Compound	Symmetry	System	Functional	Remark	Result
CdHg7S5Se3	P3m1	-	SevenNet-0 (machine-learned potential)	-	enthalpy of formation -0.22 eV/atom
FeCoMnNi	P2/m	-	PBEsol	not the ground state	theoretical density 9.158 g cm⁻³; average distance from each atom to its closest neighbor 2.438 Å; unit cell dimension a 4.247 Å; b 2.438 Å; cell length c 4.249 Å; β (conventional cell) 109.7 deg
BaAlAsPO8	P3m1	sheared by +5.4% between the [1-100] and [0001] axes	PET-OMAD-S (machine-learned potential)	-	strain energy Es 3.248 meV/atom; shear component of the stress tensor 1.295 GPa
Ge4SnSTe4	R-3m	at 2 GPa	BEEF-vdW	-	atomic volume 26.5 Å³/atom
Ag12In3Sn	P4/mmm	-	PET-OMat-S (machine-learned potential)	-	wavenumber of the lowest-lying optical phonon at the Brillouin zone centre (negative if imaginary) 32.18 cm⁻¹
Cs2NbBr4I2	I4/mmm	-	PET-OMat-S (machine-learned potential)	-	enthalpy of formation -1.37 eV/atom
In2CuCrS4	Amm2	-	PBEsol+DMFT	-	largest screened d-shell local moment in the paramagnetic phase 4.620 Bohr magnetons; largest equal-time local magnetic moment of any d shell 4.663 Bohr magnetons
Cr8Ru	I4/mmm	-	PBEsol	-	atomic volume 11.4 Å³/atom
MgCdGe	F-43m	-	PET-OMAD-S (machine-learned potential)	without LO-TO splitting	ω_max(Γ) 205 cm⁻¹
CsBe4As2P	C2/m	-	r2SCAN	-	calculated smallest direct gap 1.121 eV
Mn6NiAs2	P-62m	-	PBEsol	doubtful	enthalpy of formation -0.02 eV/atom
MnO	Cm	at 4 GPa	PBEsol+DMFT	-	largest screened d-shell local moment in the paramagnetic phase 4.795 Bohr magnetons; largest equal-time local magnetic moment of any d shell 4.816 Bohr magnetons
Co4Pt5Ni	P2/m	-	PBEsol	-	enthalpy of formation -0.08 eV/atom
TaWCo6	Pmm2	biaxially strained by -1% in the (001) plane	PBEsol+DMFT	-	largest screened d-shell local moment in the paramagnetic phase 0.346 Bohr magnetons; largest equal-time local magnetic moment of any d shell 1.459 Bohr magnetons; ratio of the quasiparticle effective mass to the band mass 1.525
LaGaSn	P6/mmm	-	SevenNet-0 (machine-learned potential)	-	isotropic shear modulus μ (Hill approximation) 2.91 GPa; modulus of elasticity (Hill average) 8.55 GPa; elastic stiffness coefficient c11 65.36 GPa; elastic stiffness coefficient c12 64.61 GPa; elastic stiffness coefficient c13 36.25 GPa; elastic stiffness coefficient c33 39.12 GPa
Hf4SnSe6Te4	P3m1	-	HSE06	doubtful: it includes the strain energy of another functional's geometry	enthalpy of formation -1.10 eV/atom
SrPbZnSb2	Cmc21	-	LDA	-	electronic DOS in a window of about ±0.2 eV centered on the Fermi energy 0.076 states/eV per atom
SnBi4S7	Cm	-3% uniaxial deformation along [100]	PBEsol	doubtful: the gap is so narrow that the bands may be inverted	average electron effective mass 0.19 mₑ
MoSn2S6	P-31m	-	vdW-DF	-	atomic volume 24.2 Å³/atom
SrMoO4	I41/a	at 16 GPa	PBEsol	-	calculated smallest direct gap 3.656 eV
Ti3TaCd2C2	P3m1	-	LDA	doubtful: it includes the strain energy of another functional's geometry	enthalpy of formation -0.55 eV/atom
C2H6N10O2	P-1	biaxially strained by -1% in the (001) plane	r²SCAN+D3(BJ)	doubtful	average electron effective mass 4.21 mₑ
NaReF6	Fm-3m	-	SCAN+rVV10	doubtful: the average over energy may be far from the value at the Fermi level itself, and can even change the other way	electronic DOS in a window of about ±0.2 eV centered on the Fermi energy 0.932 states/eV per atom
Fe2NiAlC	P4/mmm	-	PBEsol	-	total magnetic moment per atom 0.38 Bohr magnetons per atom
HfTaNb	P3m1	-	PBEsol	-	enthalpy of formation 0.05 eV/atom
KBaSb	P-62m	-	AM05	-	wavenumber of the lowest-lying optical phonon at the Brillouin zone centre (negative if imaginary) 45.93 cm⁻¹
V2Pd3Pt3	Fmmm	-	r2SCAN	-	theoretical density 14.25 g cm⁻³; average distance from each atom to its closest neighbor 2.740 Å; unit cell dimension a 7.741 Å; b 7.758 Å; cell length c 7.812 Å; mean bond length between the Pt site and its 12 nearest neighbours 2.747 Å
VMo2TaO8	P3m1	-	rev-vdW-DF2	-	electronic DOS in a window of about ±0.4 eV centered on the Fermi energy 0.270 states/eV per atom; DOS spin polarization near EF -21.59 %; largest atomic spin magnetic moment 0.499 Bohr magnetons
W2Ru3Ni	Cm	biaxially strained by -2.4% in the (100) plane	PET-MAD-S 1.6 (machine-learned potential)	-	strain energy Es 15.24 meV/atom; ⟨σ∥⟩ (tension positive) -5.249 GPa
K2LiAg3V2O8	P-4	-	evGW0@PBEsol	-	calculated band gap 3.50 eV
PbSi4O9	C2	-	MACE-MPA-0 (machine-learned potential)	-	wavenumber of the lowest-lying optical phonon at the Brillouin zone centre (negative if imaginary) 47.38 cm⁻¹
CoPdSi2	P4mm	-	LDA	-	atomic volume 12.2 Å³/atom